Simulation summary

When Ru3IrNiAl5 in P4mm, tetragonal is calculated with r²SCAN, the density of states within about 0.2 eV of the Fermi energy is 0.465 states/eV per atom, the VRH shear modulus G is 120.1 GPa, the VRH Young's modulus is 303.8 GPa, the elastic constant C$_{11}$ is 349.2 GPa, the elastic constant C$_{12}$ is 152.6 GPa and the elastic constant C$_{13}$ is 141.5 GPa.

When Ni$_{5}$Si in P$\bar{6}$2m, no. 189 is calculated with vdW-DF3-opt2, the density of states within about 0.2 eV of the Fermi energy is 1.212 states/eV per atom.

We ran SCAN on Al3Cu4 in I4/mmm and found that its density of states within about 0.2 eV of the Fermi energy is 0.183 states/eV per atom.

We ran r²SCAN on In$_{5}$Sn$_{2}$ in C2/m, no. 12 (uniaxial [100] strain of +1.5%) (remark: doubtful) and found that its density of states within about 0.2 eV of the Fermi energy is 0.444 states/eV per atom.

We ran PBEsol on Fr$_{2}$AgCl$_{6}$ in Fm$\bar{3}$m, no. 225 (under 4.5 GPa pressure) and found that its density of states within about 0.2 eV of the Fermi energy is 0.292 states/eV per atom.

We ran r²SCAN+SOC on Hf$_{5}$Se$_{4}$ in I4/m, no. 87 (remark: doubtful) and found that its density of states within about 0.2 eV of the Fermi energy is 0.396 states/eV per atom.

We ran rMS-RPBEl on TiCr$_{3}$C$_{2}$N$_{2}$ in C2/m, no. 12 and found that its density of states within about 0.2 eV of the Fermi energy is 0.388 states/eV per atom.

When Hf$_{3}$IrAu$_{2}$Al$_{3}$ in P$\bar{6}$2m, no. 189 is calculated with SCAN, the density of states within about 0.2 eV of the Fermi energy is 0.448 states/eV per atom.

We ran r²SCAN on Ir$_{4}$Rh$_{5}$Ni in P4/mmm, no. 123 (uniaxial [001] strain of -0.5%) and found that its density of states within about 0.2 eV of the Fermi energy is 1.185 states/eV per atom, its energy relative to the unstrained structure is 0.328 meV per atom and its axial stress under uniaxial loading (tensile positive) is -1.579 GPa.

We ran LDA on Zr$_{2}$CuAl in P4/mmm, no. 123 and found that its density of states within about 0.2 eV of the Fermi energy is 0.527 states/eV per atom and its average electron speed at the Fermi level is 3.914 10⁵ m/s.

When IrNi$_{4}$CuAl$_{4}$ in Cm, no. 8 (+3% biaxial strain parallel to (100), zero out-of-plane strain) is calculated with PBEsol, the density of states within about 0.2 eV of the Fermi energy is 0.467 states/eV per atom, the energy relative to the unstrained structure is 27.23 meV per atom and the avg. in-plane stress (+ = tension) is 11.27 GPa.

When Au$_{4}$Zn$_{4}$Ge in I4/mmm, no. 139 (in the Au$_{4}$Ag$_{4}$Ge lattice) is calculated with r²SCAN+SOC, the density of states within about 0.2 eV of the Fermi energy is 0.290 states/eV per atom.